Simulation summary

rev-vdW-DF2 predicts that interstitial phosphorus in the subsurface region of stepped Ir(211) (1.4 P atoms/nm², most stable site 2.15 to 4.3 Å deep) (remark: this method missed its lab check on pure metals; metastable, as a structure with a displaced host atom lies over 1 eV lower) has an energy change on absorbing one phosphorus atom from PH3 gas, leaving 3/2 H2 in the gas phase (negative if energy is released) of 2.79 eV and an energy relative to the P adatom of 5.60 eV. HSE06 ΔSCF on r²SCAN+rVV10 geometries gives a C atom (bonded to 3 H and N; one of 2 alike) of intact adsorbed SiMe3(NMe2) on (111)-oriented bixbyite In2O3 with a bare surface (coverage 0.56 per nm²) (remark: its lab check passed, but had no case like this) a C 1s binding energy (referenced to the vacuum level of the adsorbate-free surface, calibrated to one measured line) of 291.47 eV. r²SCAN with semicore states gives a Ga atom (bonded to 4 O at 1.86 to 1.87 Å) in a-InGaZnO (In:Ga:Zn = 1:4:1) (defect-free, quenched sample 4) (remark: such values missed their lab check; a learned potential made the glass) a ⁷¹Ga quadrupolar coupling constant C_Q of 12.3 MHz. r2SCAN gives Ag grain-boundary diffusion in fcc Rh along the Σ5 (310)[001] symmetric tilt boundary (remark: this method missed its lab check; may depend on the cell's width) an activation energy for migration of the Ag interstitial or interstitialcy along [001] of 1.05 eV and an activation energy for migration of the Ag interstitial or interstitialcy along [1-30] of 1.17 eV. HSE06 gives oxygen at the arsenic position (OAs) in zinc-blende GaAs [F-43m, No. 216] (net spin 1 μB at charge 0 and 0 μB at charge -1) (remark: one charge is never the lowest (negative U); one vibration describes it poorly; such values missed their lab check) an energy of the effective phonon mode at charge 0, 1D configuration coordinate for the 0/-1 transition of 14 meV, a Huang–Rhys factor S for relaxation in charge state -1 from the geometry of charge state 0 of 28 and an energy of the effective phonon mode at charge -1, 1D configuration coordinate for the 0/-1 transition of 18 meV. LAK ΔSCF on r²SCAN geometries predicts that an In atom (with a share of the trapped electrons; neighbours O at 2.13, 2.16, 2.23, 2.31 and 2.45 Å; nearest metal Ga at 2.72 Å; 1.86 Å from the defect) at an O vacancy (charge 0; the missing O was bonded to 2 In and 1 Ga; nearest metals Ga at 1.7 Å, In at 1.9 Å, In at 2.4 Å, In at 3.0 Å and Ga at 3.1 Å) in non-crystalline In-Ga oxide of metal composition In:Ga = 2:1 (remark: not checked against measurements; a learned potential made the glass) has an In 3d XPS binding energy shift vs. the mean over In atoms in the defect-free film of -0.30 eV. r2SCAN predicts that off-center F_Ni paired with off-center O_Ni in Al1 Ni1 [Pm-3m, No. 221] (CsCl type structure, 108-site supercell, 4.70 Å apart, on lattice sites 2.86 Å apart, sharing no host neighbours, F beside 2 Al, O beside 4 Al and 1 Ni) (remark: not checked against measurements; may include binding to the vacancies beside the guests; the interaction reaches far, so further shells and periodic images may matter) has a binding energy Eb (positive values indicate an attractive interaction) of -0.387 eV. r²SCAN molecular dynamics predicts that one impact of a neutral 50 eV Ar atom on (100) face of Si0.5Ge0.5 with a dimer reconstruction of 2×1 periodicity and one chemisorbed chlorine per dimer atom (incident at 75° from the normal, on a line that passes 1.96 Å from Cl 2.0 Å above the top and 1.78 Å from Cl 1.9 Å above the top, slab at 0 K, depths below the host's highest atom, negative above it) (remark: one trajectory, not a mean) has a projectile kinetic energy Ek at time 137.9 fs of 47.03 eV. LAK on r²SCAN geometries predicts that a Ga atom (bonded to 5 O; 3.18 Å from the defect) at an O vacancy with one H 6.0 Å away (charge -1; as H on metal; the missing O was bonded to 1 In and 2 Ga; the metals nearest to the vacant site are In at 2.0 Å, Zn at 2.3 Å, Ga at 2.5 Å, Ga at 3.0 Å and In at 3.1 Å) in a-InGaZnO (In:Ga:Zn = 2:3:1) (remark: such values missed their lab check; a learned potential made the glass; it may ionize in a larger cell; metals trap two of the electrons, and in HSE06 such forms are almost never as stable as charge +1; the sign means little, as η is near 1) has a ⁷¹Ga quadrupolar coupling constant C_Q of 17.2 MHz. r2SCAN gives a Zn atom (bonded to 4 O and 1 H; to 4 O without the defect; 1.74 Å from the defect) at interstitial H (charge -1; as H on metal; nearest metals Zn at 1.7 Å, Zn at 1.7 Å, Zn at 2.2 Å, Zn at 2.8 Å and Zn at 3.4 Å) in non-crystalline Ga-Zn oxide of metal composition Ga:Zn = 1:5 (remark: such values missed their lab check; a learned potential made the glass; usually not the lowest form at this charge) a ⁶⁷Zn quadrupole coupling constant (C_Q) of 13.4 MHz and an EFG tensor asymmetry of 0.64. r2SCAN gives an O atom (bonded to 3 Ga; 3.06 Å from the defect) at an O vacancy (charge 0; the missing O was bonded to 3 Ga; nearest metals Ga at 1.6 Å, Ga at 1.8 Å, Ga at 2.1 Å, Ga at 3.1 Å and Ga at 3.3 Å) in non-crystalline Ga2O3 (remark: not checked against measurements; a learned potential made the glass; with the core hole its sign may differ) an initial-state oxygen 1s core-electron binding energy minus its mean value in the film without defects of -0.85 eV and an initial-state O 1s core-level shift (CLS) from the same atom's binding energy in the pristine structure of -0.24 eV. HSE06 on r²SCAN geometries predicts that an O atom (bonded to 1 In, 1 Ga and 2 Zn; 2.36 Å from the defect) at an O vacancy holding two H (charge +2; as one H on metal and a hydroxyl; the missing O was bonded to 3 In and 1 Zn; nearest metals In at 2.1 Å, In at 2.1 Å, Zn at 2.5 Å, In at 2.6 Å and Zn at 3.2 Å) in a-InGaZnO (In:Ga:Zn = 2:1:3) (remark: such values missed their lab check; a learned potential made the glass) has a ¹⁷O quadrupole coupling constant (C_Q) of 2.45 MHz.